Simulation summary

compound & case & functional & remark & Fermi contact term for ⁶⁹Ga [MHz] & axial hyperfine coupling constant b of ⁶⁹Ga (with A∥ = a + 2b) [MHz] \\
\hline
gallium mononitride & (Li$_\text{Ga}$ + Ge$_\text{Ga}$) complex, charge 0, spin 1/2, about Cs symmetry, nucleus: Ga with 4 N at 1.93 to 1.96 Å, 1.94 Å from the atom with the most spin, mean of 2 alike & DD-PBE0 on HSE06 geometries & the isotropic part lacks core polarization & -89.5 & 0.71 \\